First-principles data

PET-MAD-S 1.6 (machine-learned potential) run on intermetallic Ti2TaNbRu4 [No. 123] finished: elastic constant C44 = 83.85 GPa, Poisson's ratio (Hill average) = 0.285
PBEsol run on YInSc5N7 (yttrium indium scandium nitride) [No. 8] finished: mean distance from Y to its 6 nearest neighbours = 2.340 Å, mean distance from In to its 6 nearest neighbours = 2.332 Å
PBEsol run on Hf2N2S [No. 194], arsenic substituting for sulfur, 1 in 6 finished: lattice constant a = 3.557 Å, lattice constant c = 12.76 Å, mean distance from the doped site to its 12 nearest neighbours = 2.971 Å, change in volume per atom = 1.049 %
PBE run on Ge4Mo2Si2W [No. 12], (001) surface, 12.5 Å film finished: calculated band gap = 0.00 eV
HSE06@PBE run on Be2CCaS [No. 156], (11-20) surface, 6.9 Å film finished: ionization potential = 3.99 eV
PBEsol run on intermetallic CoAgAl2 [No. 123] finished: formation energy = -0.36 eV/atom
r2SCAN+D4 run on α-MgH2 [P42/mnm], (001) surface, 13.5 Å film finished: ionization potential = 5.62 eV
LDA run on Hg4SSeTe2 [No. 6] finished: calculated band gap = 0.00 eV
PBEsol run on AlNbO4 (aluminum orthoniobate) [No. 119] finished: volume = 11.4 Å³/atom
revPBE+D3(BJ) run on In2GaSbAs2 [P3m1], (11-20) surface, 8.8 Å film finished: electron affinity = 3.87 eV
PBEsol run on CaGa2S4 (calcium gallium sulfide) [No. 66], neutral fluorine interstitial defect, 28-atom cell finished: calculated widest gap near the Fermi level = 2.428 eV, calculated gap between filled and empty levels = 0.000 eV [lab value: undoped CaGa2S4 (orthorhombic, Fddd): band gap 4.2 eV]
r²SCAN run on L12 Ag3Au [No. 221] (remark: doubtful: it includes the strain energy of another functional's geometry) finished: energy of mixing from Au and Ag in the Fm-3m structure = -61.41 meV/atom